hydroxylated α-Al2O3(0001), with 15.3 bridging OH per nm², gain peak (mostly the Si-H stretch of SiH2 bonded to Cl and O) in the infrared difference spectrum (after less before, reacting groups only, field normal to the surface, 20 cm-1 line width) of the step O-H* + SiH2Cl2 → O-SiH2Cl* + HCl, 1.4 nm² cell | r2SCAN+rVV10 (remark: such values missed their lab check in r2SCAN+rVV10; the product may have lower forms) | ω_harm 2243 1/cm
AlN (space group P6₃mc, hexagonal), Fe substituting for Al at a c-type threading screw dislocation (TSD), b = [0001], line direction [0001], lowest-energy core found, one defect every 10.0 Å along the line | HSE06 on r2SCAN geometries (remark: not checked against measurements) | most stable charge state at the dislocation core with the Fermi level at mid-gap 0.00 e | lowest-formation-energy charge state in the bulk crystal, EF at midgap 0.00 e | core-site defect level (0/-1) above bulk Ev 2.84 eV | core-site defect level (-1/-2) above bulk Ev 3.90 eV | bulk defect level (+1/0) above Ev 0.39 eV | bulk defect level (0/-1) above Ev 3.36 eV
dimerized Si(100)-(2×1) surface saturated with one H atom per dimer atom, reaction Si-H* + Si2Cl6 → Si-Si(SiCl3)Cl2* + HCl, simulation cell cross-section 1.18 nm² | rev-vdW-DF2//r2SCAN+rVV10 (remark: not checked against measurements) | energy of the adsorbed products relative to the separated reactants 0.30 eV | net reaction energy with reactants and products at infinite separation 0.29 eV | energy of desorption of the volatile product -0.02 eV
gas-phase negative ion formation via e⁻ + PH₂Cl → PHCl + H⁻ | ωB97M-V//ωB97X-D3(BJ) (remark: not checked against measurements) | 0 K thermochemical threshold energy 2.51 eV
the gas-phase reaction NH2I → NHI + H | a collision-limit estimate on r2SCAN-D4//PBE0-D3(BJ) (remark: not checked against measurements) | upper-bound log10 k(p→∞) at 200 °C, with k in s⁻¹ -24.6 | upper-bound log10 k(p→∞) at 300 °C, with k in s⁻¹ -17.4 | upper-bound log10 k(p→∞) at 400 °C, with k in s⁻¹ -12.3
an isolated pair of neutral Br and Bi atoms, lowest electronic state found, spin-unrestricted | scalar-relativistic r2SCAN | expectation value of the total spin-squared operator S² at r = 0.35 Å 2.01 | expectation value of the total spin-squared operator S² at r = 0.4 Å 6.02 | expectation value of the total spin-squared operator S² at r = 0.45 Å 6.02 | expectation value of the total spin-squared operator S² at r = 0.5 Å 6.01 | expectation value of the total spin-squared operator S² at r = 0.6 Å 6.01 | expectation value of the total spin-squared operator S² at r = 0.7 Å 2.03
reaction BCl₂(AsH₃)(g) → BCl(AsH₃)(g) + Cl(g) | PBE0-D3(BJ)//ωB97X-D3(BJ) (remark: not checked against measurements; a ligand is only loosely held, with no true bond) | dissociation energy at 0 K 4.24 eV
a-InGaZnO₄ at a low density of 5.24 g/cm³, In atom (with a share of the trapped electrons; neighbours O at 2.27, 2.41 and 2.46 Å; nearest metal Ga at 3.30 Å; 2.51 Å from the defect) at interstitial H (charge -1; as a hydroxyl; nearest metals Zn at 2.5 Å, In at 2.5 Å, In at 2.6 Å, Zn at 2.6 Å and In at 3.6 Å) | r2SCAN ΔSCF (remark: not checked against measurements; a learned potential made the glass; metals trap two of the electrons, and in HSE06 such forms are almost never as stable as charge +1; includes a lasting rearrangement of the glass; without the cell's charged background, about 0.2 eV higher per unit of positive charge) | XPS chemical shift ΔEb of the In 3d level relative to its mean in the defect-free film -0.25 eV
TiSi₂ (space group Fddd, orthorhombic), Si excess of 0.2 at.%, cell axes labeled in order of increasing length | RPBE + transition-state theory with r2SCAN vibrations (remark: the same calculation in r2SCAN missed its lab check on diffusion in compounds; leaves out a mechanism that could be faster; a lower path may exist) | diffusion activation energy Q in the a direction at 300 °C for net transport of entire formula units (not tracer diffusion) 4.00 eV | log10[Df.u. (cm² s⁻¹)] for net mass transport, not tracer diffusion, at 100 °C, ∥ a -56.1 | log10[Df.u. (cm² s⁻¹)] for net mass transport, not tracer diffusion, at 300 °C, ∥ a -37.2 | log10[Df.u. (cm² s⁻¹)] for net mass transport, not tracer diffusion, at 400 °C, ∥ a -32.0
gaseous MoCl4(NEtMe)⁻, triplet, anion of: tetrachloro(ethylmethylamido)molybdenum | ωB97X-D3(BJ) | distance from the molybdenum centre to a ligand chlorine atom 2.379 Å | Mo–N distance 1.857 Å | Cl-Mo-Cl bond angle (min.) 88 ° | max. bond angle Cl-Mo-Cl 160 ° | Cl-Mo-N bond angle (min.) 99 ° | widest Cl–Mo–N angle 101 °
amorphous SiOCN with 11% H (modelled as Si40O40N18C10H14), one Ar atom, at one cell's lowest site, centred 2.83 Å from the nearest atom of the undisturbed glass, closest contact Ar to H 2.83 Å | rev-vdW-DF2 on r2SCAN+rVV10 geometries (remark: not checked against measurements; the glass is a bond-switching model) | energy of solution from the gas phase (negative if energetically favourable) -0.28 eV
B1-MgO/B1-BeO (111) superlattice, alternating 5 and 1 cation layers, zero stress, space group C2/m, pseudocubic axes with a ≤ b ≤ c | PBEsol (remark: not checked against measurements) | cell length a 3.932 Å | lattice constant b 4.278 Å | unit-cell dimension c 4.319 Å | cell volume per formula unit 18.13 Å^3 | largest cell-angle deviation Δθ_max from 90° 2.3 °